| Compound | Symmetry | System | Theory | Result | experimental value |
|---|---|---|---|---|---|
| Ta2W3Re2 | I4/mmm, No. 139 | - | DFT (PBEsol) | ρ 19.24 g/cm^3; formation energy with respect to competing phases 86 meV per atom; N(E_F) 0.52 per eV per atom | - |
| Sr4V4O11 | C2/m, No. 12 | - | r2SCAN meta-GGA | ρ 4.88 g/cm^3; formation energy with respect to competing phases 17 meV per atom; E_coh 5.96 eV per atom | - |
| Sb4PTe7 | P-3m1, No. 164 | - | rev-vdW-DF2 | ρ 6.30 g/cm^3; formation energy with respect to competing phases 74 meV per atom; N(E_F) 0.48 per eV per atom | - |
| ZnSnSbP | Cc, No. 9 | - | optB86b-vdW | ρ 5.20 g/cm^3; formation energy with respect to competing phases 30 meV per atom | - |
| Dy2Pt2O7 | Fd-3m | - | HSE06 hybrid DFT | ρ 10.53 g/cm^3; formation energy with respect to competing phases -149 meV per atom | - |
| Zn2SnGeN4 | Pc, No. 7 | - | r2SCAN meta-GGA | ρ 6.34 g/cm^3; formation energy with respect to competing phases 5 meV per atom; E_coh 3.86 eV per atom | - |
| LiGdCl4 | I4_1/a, No. 88 | - | r2SCAN+rVV10 | ρ 3.75 g/cm^3; formation energy with respect to competing phases 10 meV per atom; E_coh 4.35 eV per atom | - |
| Mn2Co3Si | P63/mmc | - | r2SCAN meta-GGA | ρ 7.16 g/cm^3; formation energy with respect to competing phases 120 meV per atom; E_coh 4.49 eV per atom; N(E_F) 0.56 per eV per atom | - |
| spinel MnCr2S4 | Fd-3m | - | r2SCAN meta-GGA | ρ 3.69 g/cm^3; formation energy with respect to competing phases -27 meV per atom; E_coh 4.25 eV per atom | - |
| PdSeS | P2_12_12_1, No. 19 | - | r2SCAN+rVV10 | ρ 5.85 g/cm^3; formation energy with respect to competing phases 14 meV per atom; E_coh 3.71 eV per atom | - |
| CaBi2Se4 | Pm, No. 6 | nonmagnetic calculation | r2SCAN meta-GGA | ρ 6.23 g/cm^3; E_coh 3.33 eV per atom | - |
| Sc2SiTe4 | C2/m, No. 12 | - | r2SCAN+rVV10 | ρ 5.19 g/cm^3; formation energy with respect to competing phases 171 meV per atom; E_coh 4.22 eV per atom | - |
| La6Ir3Sn | I4/mcm, No. 140 | - | r2SCAN meta-GGA | ρ 9.02 g/cm^3; formation energy with respect to competing phases 39 meV per atom; E_coh 5.58 eV per atom; N(E_F) 0.90 per eV per atom | - |
| ScHf2Sb | Cmcm, No. 63 | - | r2SCAN meta-GGA | ρ 9.47 g/cm^3; formation energy with respect to competing phases -34 meV per atom; E_coh 5.43 eV per atom; N(E_F) 0.76 per eV per atom | - |
| Zr5Pb3 | P6_3/mcm, No. 193 | - | r2SCAN meta-GGA | ρ 9.47 g/cm^3; formation energy with respect to competing phases -15 meV per atom; E_coh 4.98 eV per atom; N(E_F) 0.54 per eV per atom | - |
| CaBe2N2 | I4/mcm, No. 140 | - | r2SCAN meta-GGA | ρ 2.73 g/cm^3; formation energy with respect to competing phases -92 meV per atom; E_coh 5.13 eV per atom | - |
| Ag2InBSe4 | I-4 | - | r2SCAN meta-GGA | ρ 5.81 g/cm^3; formation energy with respect to competing phases 32 meV per atom; E_coh 3.38 eV per atom | - |
| ZnInAlS4 | R3m | - | r2SCAN+rVV10 | ρ 3.80 g/cm^3; formation energy with respect to competing phases 97 meV per atom; E_coh 3.83 eV per atom | - |
| LaCoN3 | P4mm | no spin | r2SCAN meta-GGA | ρ 6.61 g/cm^3; E_coh 4.67 eV per atom; N(E_F) 0.897 per eV per atom | - |
| Sc4CS2 | Cmmm | - | r2SCAN meta-GGA | ρ 3.29 g/cm^3; formation energy with respect to competing phases 40 meV per atom; N(E_F) 0.45 per eV per atom | - |
| NbVP | Pnma, No. 62 | - | r2SCAN meta-GGA | ρ 6.94 g/cm^3; formation energy with respect to competing phases -87 meV per atom; E_coh 5.82 eV per atom; N(E_F) 0.60 per eV per atom | - |
| ZnH2Se2O8 | P2_1/c, No. 14 | - | r2SCAN+rVV10 | ρ 3.83 g/cm^3; formation energy with respect to competing phases 17 meV per atom; E_coh 3.59 eV per atom | - |
| CuAlOSe | P4/nmm, No. 129 | - | r2SCAN meta-GGA | ρ 5.68 g/cm^3; formation energy with respect to competing phases 447 meV per atom; E_coh 4.44 eV per atom; N(E_F) 0.22 per eV per atom | - |
| HgCdPCl | Pna2_1, No. 33 | - | r2SCAN+rVV10 | ρ 5.45 g/cm^3; formation energy with respect to competing phases 80 meV per atom; E_coh 2.26 eV per atom | - |
| Y3GaO | Pnma, No. 62 | - | r2SCAN meta-GGA | ρ 5.51 g/cm^3; formation energy with respect to competing phases 63 meV per atom; E_coh 5.16 eV per atom; N(E_F) 0.44 per eV per atom | - |
| CuS2 | Pnnm, No. 58 | - | r2SCAN+rVV10 | ρ 4.38 g/cm^3; formation energy with respect to competing phases -21 meV per atom; E_coh 3.64 eV per atom; N(E_F) 0.41 per eV per atom | CuS2 (pyrite type, Pa-3): density = 4.24 g/cm³ |
| NaY(SeO3)2 | Pna21 | - | r2SCAN+rVV10 | ρ 4.26 g/cm^3; formation energy with respect to competing phases -12 meV per atom; E_coh 4.75 eV per atom | density = 4.132 g/cm³ (single crystal, calculated from X-ray cell, X-ray diffraction) |
| Hg2Ge2AsP3 | C2, No. 5 | - | r2SCAN+rVV10 | ρ 6.50 g/cm^3; formation energy with respect to competing phases 23 meV per atom; E_coh 2.91 eV per atom | - |
| hexagonal FeInO3 | P63/mmc | - | r2SCAN meta-GGA | ρ 6.19 g/cm^3; formation energy with respect to competing phases 13 meV per atom; E_coh 4.86 eV per atom | - |
| CaY2BeO5 | Pna2_1, No. 33 | - | r2SCAN meta-GGA | ρ 5.08 g/cm^3; formation energy with respect to competing phases 27 meV per atom; E_coh 6.65 eV per atom | - |
| RbSO2F | P21/m | - | r2SCAN+rVV10 | ρ 3.04 g/cm^3; formation energy with respect to competing phases 52 meV per atom; E_coh 4.03 eV per atom | - |
| Y2MnFeO6 | P2_1/c, No. 14 | - | r2SCAN meta-GGA | ρ 5.69 g/cm^3; formation energy with respect to competing phases 6 meV per atom | - |